Simulation summary

Formula; Case; Functional; Mean hafnium-oxygen bond length to the surface before the kick [angstrom]; Bond length d_Hf–Cl to the substrate before the impulse [angstrom]; pre-kick Bader charge of the kicked Hf [e]; Mean Bader charge ⟨q_Cl⟩ of its bonding partners before the recoil [e]; Mean Bader charge ⟨q_O⟩ of its bonding partners before the recoil [e]
monoclinic HfO2(-111), starting from the bare surface, with 2 Cl put in place of O at 3.1 per nm²; recoil ejection of Hf from the surface, surface-normal outward recoil, Hf with 5 Hf-O / 1 Hf-Cl bonds to the surface, 2.63 Å below the topmost atom, lateral cell 1.31 nm², 0 K; r2SCAN; 2.06; 2.71; 2.56; -0.70; -1.29